CH3O(a) → CH3(a) + O(a) on the Al-terminated (100) face of RuAl by RPBE//rev-vdW-DF2 => activation barrier from the adsorbed reactant 1.76 eV